Calculated properties

tetragonal YOF, point defect Y_i, in the growth limit that most favours this defect | r²SCAN with HSE06 band edges | formation energy with Fermi level in mid gap: 2.32 eV
Cu2CdGeTe3S (Cm, no. 8), point defect V_Ge, in the growth limit that most favours this defect | r²SCAN+rVV10 with HSE06 band edges | formation energy with Fermi level in mid gap: 2.47 eV
In4As3P (Pmm2, no. 25), point defect As_P, in the growth limit that most favours this defect | r²SCAN+rVV10 with HSE06 band edges | formation energy with Fermi level in mid gap: 0.03 eV
Li2GeO3 (Cmc21), Ge on Li's site, in the growth that favours it most | r²SCAN with HSE06 band edges (remark: further charges may be stable) | formation energy with Fermi level in mid gap: 1.32 eV